Calculated properties

Crystal; Symmetry; Functional; Result
monoclinic hafnium zirconium iron silicide HfZrFeSi2; C2/m; r²SCAN; "average Bader charge of Hf 1.36 e; average Bader charge of Zr 1.50 e; average Bader charge of Fe -0.52 e; average Bader charge of Si -1.17 e"
tetragonal Sr5Ge2As; I4/mcm; r²SCAN; "average Bader charge of Sr 1.26 e; average Bader charge of Ge -1.90 e; average Bader charge of As -2.16 e"
orthorhombic intermetallic Ba2Pd2In; Fdd2; r²SCAN; "average Bader charge of Ba 1.16 e; average Bader charge of Pd -1.01 e; average Bader charge of In -0.29 e"
Na3FeSn3S8; R-3m; r²SCAN; "average Bader charge of Na 0.86 e; average Bader charge of Fe 1.23 e; average Bader charge of Sn 1.56 e; average Bader charge of S -1.06 e"